Computed values

Mn3Co3S8 (space group R-3m), +2.4% biaxial strain in the (0001) plane
functional: GGA-PBE
average DOS within approximately ±0.4 eV of the Fermi level: 0.582 states/eV per atom
spin polarization P close to the Fermi level: 24.91 %
largest local spin magnetic moment μ_spin: 3.042 μB
E_strain: 7.143 meV/atom
⟨σ∥⟩ (tension positive): 3.111 GPa

NbMnC (space group Pnc2), +3.6% uniaxial strain along [001], other dimensions held
functional: GGA-PBEsol
average DOS within approximately ±0.4 eV of the Fermi level: 0.649 states/eV per atom
spin polarization P close to the Fermi level: 16.44 %
largest local spin magnetic moment μ_spin: 1.795 μB
E_strain: 12.59 meV/atom
axial stress under uniaxial loading (tensile positive): 10.23 GPa

TiIr2NbO8 (space group Cmmm), at 8 GPa
functional: r²SCAN
average DOS within approximately ±0.4 eV of the Fermi level: 0.266 states/eV per atom

Ti3ReS5Se3 (space group P3m1), on the lattice of Mo3ReS5Se3
functional: optB88-vdW
average DOS within approximately ±0.4 eV of the Fermi level: 0.494 states/eV per atom
largest local spin magnetic moment μ_spin: 0.002 μB

face-centered cubic Ti
functional: LDA
average DOS within approximately ±0.4 eV of the Fermi level: 1.645 states/eV per atom

RbAgCuBr4 (space group P4/nmm)
functional: GGA-PBEsol
average DOS within approximately ±0.4 eV of the Fermi level: 0.197 states/eV per atom
energy relative to the I-4m2 ordering: 26.98 meV/atom

AuInCr4S8 (space group F-43m), spins ferromagnetic
functional: PBE+rVV10L
average DOS within approximately ±0.4 eV of the Fermi level: 0.094 states/eV per atom
spin polarization P close to the Fermi level: 31.89 %
largest local spin magnetic moment μ_spin: 2.919 μB

ordered NbSe1.5Te0.5 (space group P-3m1), P-3m1 order with 20% unlike pairs
functional: PBE+D3(BJ)
average DOS within approximately ±0.4 eV of the Fermi level: 0.739 states/eV per atom
total energy with respect to the P3m1 configuration with 20% unlike-atom pairs: 1.385 meV/atom

Nb2Mo2SSe7 (space group P3m1), +0.5% biaxial strain in the (0001) plane
functional: optB88-vdW
average DOS within approximately ±0.4 eV of the Fermi level: 0.384 states/eV per atom

ZrTiSi4 (space group Pmmn), +3% biaxial strain in the (010) plane
functional: GGA-PBE
average DOS within approximately ±0.4 eV of the Fermi level: 0.303 states/eV per atom
E_strain: 20.12 meV/atom
⟨σ∥⟩ (tension positive): 6.604 GPa

TaMoS4 (space group C2/m), +3% uniaxial strain along [010]
functional: GGA-PBEsol
remark: doubtful
average DOS within approximately ±0.4 eV of the Fermi level: 0.428 states/eV per atom

Sb2Sr2ZnFe2O8 (space group I4/mmm)
functional: r2SCAN+rVV10
remark: doubtful: the average over energy may be far from the value at the Fermi level itself, and can even change the other way
average DOS within approximately ±0.4 eV of the Fermi level: 0.195 states/eV per atom
spin polarization P close to the Fermi level: -19.94 %

In5AlN2Sb4 (space group P3m1)
functional: GGA-PBEsol
average DOS within approximately ±0.4 eV of the Fermi level: 0.185 states/eV per atom

FePt3 (space group P4/mmm)
functional: GGA-PBEsol
average DOS within approximately ±0.4 eV of the Fermi level: 0.937 states/eV per atom
largest local spin magnetic moment μ_spin: 3.192 μB
observed: FePt3 (Cu3Au type, Pm-3m): ordered moment = 3.3 μB (for Fe, 0 K, saturation moment)

TaMo3S4Se4 (space group P3m1), -2% biaxial strain in the (0001) plane
functional: GFN1-xTB (tight binding)
remark: doubtful: it relaxed to a cell whose proportions differ from the given one's by over 8%
average DOS within approximately ±0.4 eV of the Fermi level: 0.274 states/eV per atom
E_strain: 8.305 meV/atom
⟨σ∥⟩ (tension positive): -3.642 GPa

Fe2CoNiB2 (space group Pma2)
functional: GGA-PBEsol
average DOS within approximately ±0.4 eV of the Fermi level: 0.915 states/eV per atom
spin polarization P close to the Fermi level: -27.91 %
largest local spin magnetic moment μ_spin: 1.710 μB